{"compound": "amorphous Ta2O5 with 4.7 OH per nm²", "system": "reaction C6H6N* + H2 → aniline + H* at a full inhibitor layer of aniline (bound by aniline + OH* → C6H6N* + H2O; 3.9 per nm²), 1.27 nm² cell", "method": "r²SCAN+rVV10", "remark": "one patch of a glass that a learned potential made; the slab has a lower form", "length of the H-Ta bond created by the reaction, measured in the product [Å]": 1.94}